Calculated properties

GaN, vacancy–O defect pair (V<sub>Ga</sub>–O<sub>N</sub>), charge 0, spin 1, about Cs symmetry, nucleus: Ga with 4 N at 1.92 to 1.95 Å, 1.92 Å from the atom with the most spin, mean of 2 alike, the higher in isotropic coupling's size of 2 such; r2SCAN on HSE06 geometries (remark: the ground state is unsure); ⁶⁹Ga quadrupole coupling constant: 10.7 MHz; Voronoi spin population of the atom: -0.007 electrons
gaseous CrO2HEt⁻, doublet, rearranged, anion of: ethylhydridodioxochromium; ωB97X-D3(BJ); Hirshfeld charge on Cr: 0.46 e; Hirshfeld charge per O atom: -0.49 e; Hirshfeld atomic spin population of chromium: 1.06; Hirshfeld ρ<sub>s</sub> per O atom: -0.04
intermediate in the aqueous cleavage of the Sc-O bond of ScF2(H2O)-OSc(OH)2(H2O) (a cluster model of Sc2O3) by HF with H3O⁺, 3 further explicit waters, etchant at 1 mol/L, its parts already together, a path on which the metal first binds the new group; at this point: with the bond whole and a new group other than water on the metal; ωB97M-V/SMD//B3LYP-D4; Wiberg bond index of the Sc–O bond to the leaving group: 0.47; q<sub>IAO</sub>(central Sc): 1.43 e; IAO charge q(O) of the leaving atom: -0.81 e
gas-phase reaction Ir(iPr-fmd)3 → Ir(iPr-fmd)2 + iPr-fmd, iPr-fmd: N,N'-diisopropylformamidinato; a collision-limit estimate on ωB97M(2)//PBE0-D3(BJ) (remark: not checked against measurements); log10(k∞,max/s⁻¹) at 200 °C: -10.7; log10(k∞,max/s⁻¹) at 300 °C: -4.9; log10(k∞,max/s⁻¹) at 400 °C: -0.8
lutetium-doped wurtzite GaN (41.7% of cation sites), cell and ions relaxed to zero stress, single Ga<sub>28</sub>Lu<sub>20</sub>N<sub>48</sub> SQS cell; r2SCAN+rVV10; volumetric mass density: 7.989 g/cc; effective polar phonon frequency perpendicular to c: 499 cm^-1; effective polar-mode frequency along the c-axis: 433 cm^-1
gaseous MoCpH(CO)2, name: dicarbonyl(cyclopentadienyl)hydridomolybdenum; ωB97M-V//ωB97X-D3(BJ) (remark: a ground state's spin is unsure); energy of the optimised cation relative to the vertically ionised molecule: -0.35 eV; energy of the relaxed anion relative to the anion at the neutral geometry: -0.41 eV
Cu(111) (clean surface), reaction Ru(tmm)(CO)3 → Ru(tmm)(CO)2* + CO* (Ru(tmm)(CO)3 = tricarbonyl(trimethylenemethane)ruthenium) at a full inhibitor layer of 2,2,6,6-tetramethyl-3,5-heptanedione (enol) (bound by Hthd → C11H19O2* + ½ H2; 1.3 per nm²), A = 1.48 nm², P = 10 Pa; transition-state theory on r2SCAN+rVV10 (remark: not checked against measurements; from a constrained structure, not a true saddle; the inhibitors move aside, over an unknown barrier; the product can fall back, so it assumes a further step that takes 1 s; the top may be a constrained point on the way into the layer; with estimated vibrations); log₁₀ of the net reaction rate per surface site (s⁻¹) at 150 °C, side reactions ignored: -3.5; log₁₀ of the net reaction rate per surface site (s⁻¹) at 250 °C, side reactions ignored: -5.3; log₁₀ of the net reaction rate per surface site (s⁻¹) at 350 °C, side reactions ignored: -6.5
H/Si(001)-(2×1) (fully covered apart from the reacting sites), band of the bend of SiH bonded to Ge and two Si (2 modes per cell) at the reacting site after the step Cl* + H* → HCl(g) (with one atom from each of two neighbouring top atoms that aren't dimerised (SiH-Cl and GeH-H); each site atom also has an outer H), slab model with a cell area of 2.4 nm²; r2SCAN+rVV10 (remark: the product may have lower forms); intensity-weighted centroid of the harmonic frequencies: 620 cm^-1; harmonic wavenumber after deuteration (H → D): 460 cm^-1
P21/c monoclinic ZrO<sub>2</sub> with cation-site Sc (3.12%) and anion-site F (1.56%), cell and ions relaxed to zero stress, single Zr<sub>31</sub>ScO<sub>63</sub>F SQS cell; HSE06 on r2SCAN+rVV10 geometries (remark: not checked against measurements); energy relative to the polar orthorhombic Pca2_1 phase: -61.9 meV per formula unit
gaseous ZrMeCl, name: chloro(methyl)zirconium; binary-encounter-Bethe (BEB) theory on Hartree-Fock orbitals with an ωB97M-V threshold (remark: not checked against measurements; its ionization threshold is unsure; Hartree-Fock's electronic state may differ from DFT's; a ground state's spin is unsure); k<sub>ion</sub> (Maxwellian electrons, k<sub>BT</sub> = 2 eV): 1e-15 m³/s; k<sub>ion</sub> (Maxwellian electrons, k<sub>BT</sub> = 3 eV): 5.2e-15 m³/s; k<sub>ion</sub> (Maxwellian electrons, k<sub>BT</sub> = 5 eV): 2.4e-14 m³/s; k<sub>ion</sub> (Maxwellian electrons, k<sub>BT</sub> = 10 eV): 1e-13 m³/s
gaseous Al(EtCp)Me2⁺, doublet, cation of: (ethylcyclopentadienyl)dimethylaluminium; ωB97X-D3(BJ); shortest center-to-ligand Al-C distance: 1.939 Å; maximum Al–C distance (central atom to ligand): 2.639 Å; ∠C–Al–C: 127 deg; smallest C-Al-EtCp angle: 109 degrees; largest C-Al-EtCp angle: 124 degrees
reaction cyclo[C(CH2CH3)CH2CH2CHCH]* → EtCpH* + H* on Ni/Si-terminated NiSi(010) (axes b < a < c), EtCpH: 1-ethylcyclopentadiene; r2SCAN+rVV10//rev-vdW-DF2 (remark: not checked against measurements); reaction energy for separately adsorbed reactants and products: -0.58 eV
monoclinic HfO2 (P21/c), Cr on Hf's site, in its lowest form at each charge; HSE06 (remark: the supercell may bias an open shell's anisotropy; not checked against measurements); change in charged-state formation energy at E<sub>F</sub> = VBM, q = -1, hydrostatic ΔV/V = -1.5%: -36 meV; change in charged-state formation energy at E<sub>F</sub> = VBM, q = -1, hydrostatic ΔV/V = +1.5%: 56 meV; formation enthalpy change of the defect in charge state -1 with -2% equibiaxial strain in the (001) plane, Fermi energy at the valence-band edge: -135 meV; formation enthalpy change of the defect in charge state -1 with +2% equibiaxial strain in the (001) plane, Fermi energy at the valence-band edge: 138 meV; formation energy relative to the unstrained crystal at -1% strain under [100] uniaxial stress, charge -1, Fermi energy at the valence band edge: 26 meV; formation energy relative to the unstrained crystal at +1% strain under [100] uniaxial stress, charge -1, Fermi energy at the valence band edge: -22 meV
amorphous SiO<sub>2</sub> with 4.1 OH/nm², reaction Ru(tmm)(CO)3 → Ru(tmm)(CO)2* + CO (Ru(tmm)(CO)3 = tricarbonyl(trimethylenemethane)ruthenium) at a full inhibitor layer of butyltrihydroxysilane (bound by Si(nBu)(OH)3 + H* → SiC4H11O2* + H2O; 2.8 per nm²), 1.45 nm² periodic slab model; optB88-vdW//r2SCAN+rVV10 (remark: not checked against measurements; from a constrained structure, not a true saddle; one patch of a glass that a learned potential made; the slab has a lower form); apparent barrier (transition state vs. separated reactants): 2.56 eV; E<sub>a</sub> from the adsorbed state: 3.47 eV; ΔE<sub>TS</sub> = E<sub>TS</sub>(with inhibitor) − E<sub>TS</sub>(without inhibitor), best site on each surface: 1.86 eV
inward hopping of O at the Ru (0001) facet, 1.7 O/nm², most stable surface site → most stable subsurface site within the top 2.15 Å; BEEF-vdW on rescaled rev-vdW-DF2 geometries; ZPE-uncorrected overall barrier: 3.91 eV
EtCpH adsorbed on Al/Co-terminated CoAl(110), EtCpH: 1-ethylcyclopentadiene; detailed balance with unit sticking on optB88-vdW//rev-vdW-DF2 (remark: the same calculation in rev-vdW-DF2 missed its lab check on binding energies); desorption rate constant at 200 °C, log10(k/s⁻¹): 0.0; desorption rate constant at 300 °C, log10(k/s⁻¹): 3.3; desorption rate constant at 400 °C, log10(k/s⁻¹): 5.7
(001)Si/SiO<sub>2</sub> structure at 1.5% equibiaxial compressive strain, Si atom (bonded to 3 O at 1.61 to 1.63 Å and 1 Si at 2.32 Å; 0.5 Å into the Si from the interface) in a stack; r2SCAN ΔSCF on HSE06 geometries (remark: atoms' shifts narrowly missed their lab check; one small model of the interface; the frozen core made Si's shifts 12% too large in test molecules); silicon 2p binding energy minus its average over the interior of the Si layer: 2.30 eV
P21/c HfO<sub>2</sub> with 6.25% of the cations replaced by Si, epitaxially strained to the (001) plane of the polar phase at -2% biaxial strain, in its own lowest-energy orientation, single Hf<sub>30</sub>Si<sub>2</sub>O<sub>64</sub> SQS; LDA (remark: not checked against measurements); shortest cell edge in the pseudocubic setting: 4.849 Å; length of the middle pseudocubic axis: 5.103 Å; longest pseudocubic lattice constant: 5.268 Å
the gas-phase reaction [NbH5]2 → 2 NbH5; a collision-limit estimate on CCSD(T)//PBE0-D3(BJ) (remark: not checked against measurements); log10(k∞,max/s⁻¹) at 200 °C: -14.1; log10(k∞,max/s⁻¹) at 300 °C: -8.4; log10(k∞,max/s⁻¹) at 400 °C: -4.3
PtHg2 (P4/mmm), r2SCAN structure; HSE06 (remark: the lattice has imaginary phonons at 295 K in one or more functionals); ballistic conductance per unit area across the (001) plane: 0.529 ×10¹⁵ S/m²; ballistic conductance per unit area across the (100) plane: 0.540 ×10¹⁵ S/m²; ballistic conductance per unit area across the (110) plane: 0.662 ×10¹⁵ S/m²; ballistic conductance per unit area across the (101) plane: 0.497 ×10¹⁵ S/m²; ballistic conductance per unit area across the (111) plane: 0.486 ×10¹⁵ S/m²
dissociation of adsorbed AlF<sub>2</sub>I into adsorbed AlFI and F on the Al/Ir-terminated IrAl(110) surface; r2SCAN+rVV10//rev-vdW-DF2 (remark: the same calculation in rev-vdW-DF2 missed its lab check; a pose with a barely broken bond is lower); forward activation barrier from the adsorbed reactant: 1.26 eV
gaseous C2H4, 10 Pa in 100 Pa of N2; unimolecular rate theory on ωB97M-V//PBE0-D3(BJ) (remark: this method missed its lab check on main-group rates; faster routes may be missing); lg(k<sub>upper</sub> / s⁻¹) at 100 °C, one-step unimolecular decomposition, sum over channels: -49.0; lg(k<sub>upper</sub> / s⁻¹) at 200 °C, one-step unimolecular decomposition, sum over channels: -35.5; lg(k<sub>upper</sub> / s⁻¹) at 300 °C, one-step unimolecular decomposition, sum over channels: -26.8; lg(k<sub>upper</sub> / s⁻¹) at 400 °C, one-step unimolecular decomposition, sum over channels: -20.7
(100)-oriented Si<sub>0.5</sub>Ge<sub>0.5</sub> with a bare surface (tilted dimers, p(2×2) superstructure), C atom (in C2H5; bonded to 3 H and C) of reacted AlEt3 (split into C4H10Al (on Ge) and C2H5 (on Si)), at a coverage of 0.82/nm²; HSE06 ΔSCF on r2SCAN+rVV10 geometries (remark: not checked against measurements; one random arrangement of the alloy; other products may be lower); carbon 1s core-electron binding energy shift (ΔCEBE) relative to the C site bonded to 3 H and one C in gaseous Al(C2H5)3: -1.01 eV
alpha-AlF<sub>3</sub> (01-12), 6-fold coordinated site, ligand transfer F* + SiHCl(CH3)2 → Cl* + SiHF(CH3)2, which hands Cl to a top Al atom (originally bonded to 6 F), in-plane supercell area: 1.92 nm2; r2SCAN+rVV10; ZPE contribution to the adsorption energy of the unreacted adsorbed state: 0.04 eV; zero-point contribution to the reaction energy with reactants and products both at infinite separation: -0.01 eV